InS [Immm] / r2SCAN+rVV10 / modulus of rigidity (G): 19.1 GPa / Young modulus: 49.7 GPa / ν: 0.30 / volumetric mass density: 4.70 g/cc / bulk modulus under hydrostatic loading: 41.1 GPa / universal anisotropy: 3.4; vs experiment: InS (Pnnm): density 5.18 g/cm³
4H-Ag [P63/mmc] / DFT-r2SCAN / modulus of rigidity (G): 27.0 GPa / Young modulus: 74.4 GPa / ν: 0.38 / volumetric mass density: 10.3 g/cc / bulk modulus under hydrostatic loading: 103 GPa / universal anisotropy: 0.47; vs experiment: Ag (Fm-3m): shear modulus 28.6 GPa, Poisson's ratio 0.38 (bulk); Ag (cubic, Fm-3m): density 10.49 g/cm³; Ag (fcc, Fm-3m): Young's modulus 82.7 GPa, bulk modulus 101 GPa (298 K)
Y2Pd5Ga [I4mm, tetragonal] / DFT-r2SCAN / modulus of rigidity (G): 34.6 GPa / Young modulus: 93.4 GPa / ν: 0.35 / volumetric mass density: 9.05 g/cc / bulk modulus under hydrostatic loading: 102 GPa / universal anisotropy: 0.58
MgCuGe [P4/nmm, tetragonal] / DFT-r2SCAN / modulus of rigidity (G): 40.4 GPa / Young modulus: 104 GPa / ν: 0.29 / volumetric mass density: 5.43 g/cc / bulk modulus under hydrostatic loading: 82.6 GPa / universal anisotropy: 0.09
Mg2Mn3VS8 [C2/m] / DFT-r2SCAN / modulus of rigidity (G): 25.4 GPa / Young modulus: 68.3 GPa / ν: 0.34 / volumetric mass density: 3.18 g/cc / bulk modulus under hydrostatic loading: 72.5 GPa / universal anisotropy: 1.6
La2MgZnSe5 [Cmc21] / DFT-r2SCAN / modulus of rigidity (G): 33.6 GPa / Young modulus: 85.9 GPa / ν: 0.28 / volumetric mass density: 5.75 g/cc / bulk modulus under hydrostatic loading: 64.7 GPa / universal anisotropy: 0.12
SrLaSi2 [Amm2, orthorhombic] / DFT-r2SCAN / modulus of rigidity (G): 38.4 GPa / Young modulus: 93.9 GPa / ν: 0.22 / volumetric mass density: 4.41 g/cc / bulk modulus under hydrostatic loading: 56.1 GPa / universal anisotropy: 0.33
Cu3Au-type VPt3 / DFT-r2SCAN / modulus of rigidity (G): 116 GPa / Young modulus: 302 GPa / ν: 0.30 / volumetric mass density: 17.8 g/cc / bulk modulus under hydrostatic loading: 251 GPa / universal anisotropy: 0.27
Ca5Zn2Sn [I4/mcm] / DFT-r2SCAN / modulus of rigidity (G): 17.2 GPa / Young modulus: 43.8 GPa / ν: 0.28 / volumetric mass density: 3.12 g/cc / bulk modulus under hydrostatic loading: 32.6 GPa / universal anisotropy: 1.1
VMoAl [P3m1, trigonal] / DFT-r2SCAN / modulus of rigidity (G): 89.7 GPa / Young modulus: 233 GPa / ν: 0.30 / volumetric mass density: 6.59 g/cc / bulk modulus under hydrostatic loading: 192 GPa / universal anisotropy: 0.90
Mg7Mn [P-6m2] / DFT-r2SCAN / modulus of rigidity (G): 27.9 GPa / Young modulus: 68.6 GPa / ν: 0.23 / volumetric mass density: 2.18 g/cc / bulk modulus under hydrostatic loading: 42.2 GPa / universal anisotropy: 0.10
MnRhSb6 [C2/m, monoclinic] / r2SCAN+rVV10 / modulus of rigidity (G): 44.5 GPa / Young modulus: 109 GPa / ν: 0.23 / volumetric mass density: 7.19 g/cc / bulk modulus under hydrostatic loading: 67.2 GPa / universal anisotropy: 0.19